1. gamma-FeSi2: MS-PBEl DOS within ~0.2 eV of EF 0.876 states/eV per atom, avg. Fermi velocity vF 4.143 10⁵ m/s
2. TaPd2 in Cmcm, no. 63: WC DOS within ~0.2 eV of EF 0.590 states/eV per atom
3. Ti2GaSb3 in P-4m2, no. 115: LAK DOS within ~0.2 eV of EF 0.447 states/eV per atom
4. CaRhSi in P4/nmm, no. 129: r2SCAN DOS within ~0.2 eV of EF 0.451 states/eV per atom, GH 52.59 GPa, VRH-averaged elastic modulus E 128.4 GPa, C11 179.5 GPa, C12 68.35 GPa, C13 46.48 GPa
5. ScCoNiB2 in I-4m2, on the lattice of YCoNiB2: PBEsol DOS within ~0.2 eV of EF 0.473 states/eV per atom, direction-averaged ωp 4.655 eV, ab-plane unscreened plasma frequency 4.018 eV, bare c-axis plasma frequency ωp,c 5.719 eV, ⟨ρλ⟩ (orientational average) 10.79 10⁻¹⁶ Ω m², (ρλ)_ab 14.34 10⁻¹⁶ Ω m²
6. Rh2Al3 in I4/mmm, no. 139: TM DOS within ~0.2 eV of EF 0.568 states/eV per atom
7. Ba2Zn in Amm2, no. 38, same cell size and shape as Ba2Au: MS-B86bl DOS within ~0.2 eV of EF 0.998 states/eV per atom, avg. Fermi velocity vF 2.572 10⁵ m/s
8. Sc2Zr2FeRuCo2 in I4mm, no. 107, -1.2% isotropic strain within the (001) plane: r²SCAN+rVV10 DOS within ~0.2 eV of EF 0.379 states/eV per atom, elastic strain energy 4.901 meV/atom, mean biaxial stress (tension positive) -4.195 GPa
9. CoPdNi4 in P3m1, no. 156, +1.2% [11-20] uniaxial strain: PBEsol DOS within ~0.2 eV of EF 1.413 states/eV per atom, electron spin polarization in an energy window around EF -74.62 %, largest local spin magnetic moment μ_spin 1.761 Bohr magnetons, elastic strain energy 1.410 meV/atom, tension-positive uniaxial stress 3.134 GPa
10. CrMn2Pt in P4/mmm: PBEsol+SOC (remark: doubtful) DOS within ~0.2 eV of EF 0.890 states/eV per atom, largest local spin magnetic moment μ_spin 2.083 Bohr magnetons, largest single-atom μ_orb (magnitude) 0.030 Bohr magnetons
11. Pd2Au2Zn in I4/mmm, no. 139: HISS DOS within ~0.2 eV of EF 0.197 states/eV per atom, GH 40.80 GPa, VRH-averaged elastic modulus E 112.3 GPa, C11 189.3 GPa, C12 119.2 GPa, C13 142.7 GPa
12. HfTiWSi6 in P2, no. 3: WC DOS within ~0.2 eV of EF 0.254 states/eV per atom
13. PdSb2 in Pnnm, no. 58: HSEsol DOS within ~0.2 eV of EF 0.308 states/eV per atom
14. Y2ZrScP2 in Immm, no. 71, +1.6% isotropic strain within the (001) plane: WC DOS within ~0.2 eV of EF 1.169 states/eV per atom, elastic strain energy 6.732 meV/atom, mean biaxial stress (tension positive) 2.797 GPa
15. La3ZnAl3Si2 in P-62m, no. 189: HSE06 DOS within ~0.2 eV of EF 0.286 states/eV per atom
16. Hf2PdAg3 in P4mm, no. 99: HSE06 DOS within ~0.2 eV of EF 0.365 states/eV per atom
17. cubic Nb3Sn, -1% [111] uniaxial strain: r2SCAN DOS within ~0.2 eV of EF 1.367 states/eV per atom, elastic strain energy 0.601 meV/atom, tension-positive uniaxial stress -0.786 GPa
18. WNi in Pmma, no. 51: vdW-DF2 DOS within ~0.2 eV of EF 0.902 states/eV per atom, avg. Fermi velocity vF 3.274 10⁵ m/s
19. NbPd4 in I4/m: HSE06 DOS within ~0.2 eV of EF 0.523 states/eV per atom
20. Y2IrSi in Amm2, no. 38, uniaxially strained by +2% along [001], zero transverse strain: mBEEF DOS within ~0.2 eV of EF 0.657 states/eV per atom, avg. Fermi velocity vF 3.199 10⁵ m/s
21. ZnNbF6 in P312, no. 149, under 5 GPa: r2SCAN DOS within ~0.2 eV of EF 1.360 states/eV per atom
22. RuPt2RhAl2 in P-4m2, no. 115: HSE06 DOS within ~0.2 eV of EF 0.657 states/eV per atom
23. SnGe5Si2 in Cmm2, +4.5% biaxial strain in the (001) plane, other dimensions held: GFN1-xTB (tight binding) DOS within ~0.2 eV of EF 0.053 states/eV per atom, elastic strain energy 43.42 meV/atom, mean biaxial stress (tension positive) 5.535 GPa
24. La2Ag2O5 in C2/m, no. 12: rev-vdW-DF2 DOS within ~0.2 eV of EF 0.282 states/eV per atom